Computed values

At the HISS level, O-vacancy defect in low-density a-InGaZnO4 (5.53 g cm⁻³) (168-atom model no. 6, EF = E_CBM, chemical potential from ½O2) (remark: a learned potential made the glass; not checked against measurements) shows a formation energy at the most stable site (charge 0) of 2.50 eV.